When ScTiPd2(110) (space group No. 123) (6.7 Å slab) is calculated with r2SCAN, the electronic DOS in a window of about ±0.2 eV centered on the Fermi energy is 0.759 states/eV per atom. We ran r2SCAN on a (10-10) film of Hf6Sn2Ge (about 13 Å thick (on the ordered crystal's own axes), with Pb for the outermost Sn) and found that its electronic DOS in a window of about ±0.2 eV centered on the Fermi energy is 0.759 states/eV per atom. When La3Au2As4(110) (space group No. 12) (7.9 Å slab) is calculated with LDA, the electronic DOS in a window of about ±0.2 eV centered on the Fermi energy is 0.390 states/eV per atom. We ran PBEsol on the (101) surface of Hf4NiSi (space group P4/mcc) (4.0 Å film) and found that its electronic DOS in a window of about ±0.2 eV centered on the Fermi energy is 0.950 states/eV per atom. When the (110) surface of Ti3NSe (space group Cmcm) (6.1 Å film) is calculated with mBEEF, the electronic DOS in a window of about ±0.2 eV centered on the Fermi energy is 0.555 states/eV per atom. When β-ZrSi (space group Cmcm) is calculated with HISS, the electronic DOS in a window of about ±0.2 eV centered on the Fermi energy is 0.209 states/eV per atom and the Fermi-surface average of v_F is 5.809 10⁵ m/s. When a (100) film of SrScP (about 10 Å thick (on the ordered crystal's own axes), with Sn for the outermost Sc) is calculated with vdW-DF3-opt1, the electronic DOS in a window of about ±0.2 eV centered on the Fermi energy is 0.867 states/eV per atom. We ran HSE06 on Zr3RhCo2Ga3(10-10) (space group No. 189) (6.0 Å slab) and found that its electronic DOS in a window of about ±0.2 eV centered on the Fermi energy is 0.812 states/eV per atom. When bct Sn(101) (space group No. 139) (12.8 Å slab) is calculated with PBEsol, the electronic DOS in a window of about ±0.2 eV centered on the Fermi energy is 0.616 states/eV per atom. When Ga4NP2Sb (space group No. 156) is calculated with BLYP, the electronic DOS in a window of about ±0.2 eV centered on the Fermi energy is 0.115 states/eV per atom. We ran HSE12s on the (010) surface of VPd6Cu5 (space group Cmmm) (17.5 Å film) and found that its electronic DOS in a window of about ±0.2 eV centered on the Fermi energy is 0.258 states/eV per atom. When Sc3Ir2Sn (space group No. 123) is calculated with HISS+SOC, the electronic DOS in a window of about ±0.2 eV centered on the Fermi energy is 0.243 states/eV per atom.